{"formula": "cerium(III) oxychloride", "sg": "P4/nmm", "xc": "r²SCAN+U", "remark": "the magnetic order is undecided", "net spin moment [μ_B/atom]": 0.33}
{"formula": "SrAlO(BO3)", "sg": "P-6", "xc": "r2SCAN", "net spin moment [μ_B/atom]": 0.00}
{"formula": "Ca3PCl3", "sg": "Pm-3m", "xc": "r2SCAN", "net spin moment [μ_B/atom]": 0.00}
{"formula": "cubic BaSnO3", "sg": "Pm-3m", "xc": "r²SCANh", "net spin moment [μ_B/atom]": 0.00}
{"formula": "MoKrCl3", "sg": "P63/mmc", "xc": "r2SCAN", "net spin moment [μ_B/atom]": 0.00}
{"formula": "ScSeBr", "sg": "Pmmn", "xc": "HSEsol", "net spin moment [μ_B/atom]": 0.00}
{"formula": "EuNi4Cu", "sg": "P-6m2", "xc": "r2SCAN", "net spin moment [μ_B/atom]": 0.84}
{"formula": "zinc aluminum selenide", "sg": "Amm2", "xc": "HSEsol", "net spin moment [μ_B/atom]": 0.00}
{"formula": "MoKSe2", "sg": "P-1", "xc": "r2SCAN", "net spin moment [μ_B/atom]": 0.00}
{"formula": "PtPb2O4", "sg": "Pbam", "xc": "r2SCAN", "net spin moment [μ_B/atom]": 0.00}
{"formula": "CoSrPH", "sg": "P4/nmm", "xc": "r2SCAN", "remark": "the magnetic order is undecided", "net spin moment [μ_B/atom]": 0.14}
{"formula": "Fe3CoO6", "sg": "Cm", "xc": "HSE06", "net spin moment [μ_B/atom]": 0.00}
{"formula": "Ni6Be3Si2", "sg": "R-3m", "xc": "r2SCAN", "net spin moment [μ_B/atom]": 0.00}
{"formula": "zinc-blende aluminium nitride", "xc": "r2SCAN", "net spin moment [μ_B/atom]": 0.00}
{"formula": "La4Si2Bi", "sg": "I-42d", "xc": "r2SCAN", "net spin moment [μ_B/atom]": 0.00}
{"formula": "Zn2CdSe3", "sg": "Cmc21", "xc": "r²SCAN+rVV10", "net spin moment [μ_B/atom]": 0.00}
{"formula": "α-Rh2As", "xc": "r2SCAN", "net spin moment [μ_B/atom]": 0.00}
{"formula": "Ga2BaLi2", "sg": "I4/mmm", "xc": "r²SCAN+rVV10", "net spin moment [μ_B/atom]": 0.00}
{"formula": "LiIrF6", "sg": "R-3", "xc": "r2SCAN", "net spin moment [μ_B/atom]": 0.00}
{"formula": "Rb2P2S6", "sg": "Immm", "xc": "HSEsol", "net spin moment [μ_B/atom]": 0.00}
{"formula": "sulvanite-type copper tantalum telluride", "xc": "r²SCAN+D3", "net spin moment [μ_B/atom]": 0.00}
{"formula": "L10 IrMn", "sg": "P4/mmm", "xc": "r2SCAN", "net spin moment [μ_B/atom]": 0.00}
{"formula": "VMnCu2Cl6", "sg": "R-3", "xc": "PBE", "net spin moment [μ_B/atom]": 0.20}
{"formula": "Fe2NaF6", "sg": "C2", "xc": "r²SCAN+U", "net spin moment [μ_B/atom]": 0.11}
{"formula": "Zn2AgSr2P3", "sg": "P63/mmc", "xc": "r2SCAN", "net spin moment [μ_B/atom]": 0.00}
{"formula": "MgMn2Bi2", "sg": "P42/nnm", "xc": "r²SCAN+rVV10", "net spin moment [μ_B/atom]": 0.00}
{"formula": "Sr2ScSbO6", "sg": "R-3", "xc": "r2SCAN", "net spin moment [μ_B/atom]": 0.00}
{"formula": "MgV2O4", "sg": "Ama2", "xc": "r²SCAN+U", "net spin moment [μ_B/atom]": 0.00}
{"formula": "Mg3SbAs", "sg": "R3m", "xc": "r²SCAN+rVV10", "net spin moment [μ_B/atom]": 0.00}
{"formula": "barium diuranate", "sg": "I4/mmm", "xc": "r2SCAN", "net spin moment [μ_B/atom]": 0.00}
{"formula": "Ni3MgNa4O8", "sg": "R-3m", "xc": "r2SCAN", "remark": "the magnetic order is undecided", "net spin moment [μ_B/atom]": 0.12}
{"formula": "Mn3ThN4", "sg": "I-42m", "xc": "r2SCAN", "net spin moment [μ_B/atom]": 0.39}